Computed values

HSE06 gives Ca4AsCl5 (C2/m, no. 12) a theoretical band gap of 2.55 eV.